First-principles data

| crystal | system | theory | remark | result |
|---|---|---|---|---|
| amorphous Si62N38 (2.332 g/cm3) | - | r2SCAN+rVV10 | a learned potential made the glass; this method failed its lab check; its conductivities tend to be low | κAF(100 K) 0.406 W/m·K; κAF(150 K) 0.594 W/m·K; κAF(200 K) 0.720 W/m·K; κAF(250 K) 0.804 W/m·K; κAF(400 K) 0.934 W/m·K; κAF(500 K) 0.973 W/m·K |
| amorphous 66SnO2-27SiO2-7ZnO (mol%) | - | r2SCAN+rVV10 | a learned potential made the glass; this method failed its lab check; its conductivities tend to be low | κAF(600 K) 0.736 W/m·K |
| amorphous Nb61Si26Zr13 oxide | - | DFT (r2SCAN) | a learned potential made the glass | low-frequency dielectric constant 16.923 |
| amorphous Ti45Zn31Ba15Ta9 oxide | - | r2SCAN+rVV10 | a learned potential made the glass | constant-volume specific heat (harmonic approximation, 500 K) 0.552 J/(g K); constant-volume specific heat (harmonic approximation, 600 K) 0.570 J/(g K) |
| amorphous 75.8SiO2-15.5Li2O-8.7B2O3 (mol%) | - | r2SCAN+rVV10 | a learned potential made the glass | constant-volume specific heat (harmonic approximation, 100 K) 0.300 J/(g K); constant-volume specific heat (harmonic approximation, 150 K) 0.473 J/(g K); constant-volume specific heat (harmonic approximation, 200 K) 0.620 J/(g K); constant-volume specific heat (harmonic approximation, 250 K) 0.742 J/(g K); constant-volume specific heat (harmonic approximation, 300 K) 0.844 J/(g K); constant-volume specific heat (harmonic approximation, 400 K) 0.999 J/(g K) |
| amorphous La44Hf28Sr28 oxide | - | r2SCAN+rVV10 | a learned potential made the glass; this method failed its lab check; its conductivities tend to be low | diffuson thermal conductivity (Allen-Feldman) at 300 K 0.702 W/m·K; thermal diffusivity κ/(ρc) at 300 K 0.330 mm²/s |
| amorphous 72.6Al2O3·23TiO2·4.4Ta2O5 | - | r2SCAN+rVV10 | a learned potential made the glass; this method failed its lab check; its conductivities tend to be low | diffuson thermal conductivity (Allen-Feldman) at 300 K 1.36 W/m·K; thermal diffusivity κ/(ρc) at 300 K 0.540 mm²/s |
| amorphous Zr18.18Al18.18O63.64 | Mg on the Al site, mean across sites | DFT (r2SCAN) | the same calculation in HSE06 failed its lab check; a learned potential made the glass | (-/0) level relative to the valence band maximum 0.32 eV |
| amorphous 72.6SnO2·27.4In2O3 | - | r2SCAN+rVV10 | a learned potential made the glass; this method failed its lab check; its conductivities tend to be low | diffuson thermal conductivity (Allen-Feldman) at 300 K 0.792 W/m·K; thermal diffusivity κ/(ρc) at 300 K 0.325 mm²/s |
| amorphous 61.3Al2O3·38.7ZrO2 | - | r2SCAN+rVV10 | a learned potential made the glass | constant-volume specific heat (harmonic approximation, 100 K) 0.199 J/(g K); constant-volume specific heat (harmonic approximation, 150 K) 0.342 J/(g K); constant-volume specific heat (harmonic approximation, 200 K) 0.466 J/(g K); constant-volume specific heat (harmonic approximation, 250 K) 0.566 J/(g K); constant-volume specific heat (harmonic approximation, 300 K) 0.644 J/(g K); constant-volume specific heat (harmonic approximation, 400 K) 0.749 J/(g K) |
| amorphous TiO2 | interstitial Fe | hybrid DFT (HSE06) | this method missed its lab check; a learned potential made the glass | standard deviation over sites of the vertical charge transition level above the VBM, charge +4 to +3 0.24 eV; standard deviation over sites of the vertical charge transition level above the VBM, charge +3 to +2 0.22 eV; standard deviation over sites of the vertical charge transition level above the VBM, charge +2 to +3 0.22 eV |
| amorphous In16Se73S11 | - | r2SCAN+rVV10 | a learned potential made the glass | constant-volume specific heat (harmonic approximation, 500 K) 0.308 J/(g K); constant-volume specific heat (harmonic approximation, 600 K) 0.310 J/(g K) |